Calculated properties

Q: What does r2SCAN meta-GGA give for AuPt3 (space group Pmmm)?
A: The formation energy is 0.05 eV atom⁻¹.